Calculated properties

tetragonal Cr1 Ru9 V2 in P4/mmm | MACE-MPA-0 (machine-learned potential) | incompressibility: 263 GPa
orthorhombic Cd2 S1 Se2 Zn1 in Cmc2₁, under uniaxial strain of +2.4% in the [100] direction | DFT-r2SCAN | mean atomic volume: 25.6 Å3/atom
triclinic Al1 Ga1 Mg1 S1 Se2 Te1 in P1 | GW (G0W0@r2SCAN) | calculated minimum direct band gap: 3.364 eV
tetragonal Co4 Mo1 Ti5 in P4/mmm, biaxially strained by +2.25% in the (001) plane, cell otherwise fixed | DFT-r2SCAN | average nearest-neighbour interatomic distance: 2.614 angstrom | shortest Ti–X distance (X in the first shell): 2.568 angstrom | maximum first-shell Ti–neighbour separation r_max: 3.106 angstrom